Simulation summary

Q: What does r2SCAN+rVV10 give for monoclinic N1 O7 Ti1 V1 in P2_1/c?
A: The average volume per atom is 13.1 Å³ per atom.

Q: What does r2SCAN+rVV10 give for hexagonal Co2 Rh1 Sb3 in P-6m2?
A: The average volume per atom is 17.3 Å³ per atom.